Computed values

According to r2SCAN+rVV10 shifted to the HSE06 gap, Cs4NdAc3S8 (space group R-3m) (remark: 4f levels left out) has an onset of direct absorption at 1 per μm of 3.49 eV, a calculated onset above band gap of 0.09 eV, an onset of direct absorption at 10 per μm of 3.79 eV, a direct absorption at 589 nm of 0.00 per μm and an efficiency of an ideal solar cell 0.5 μm thick by direct absorption of 1.3 %.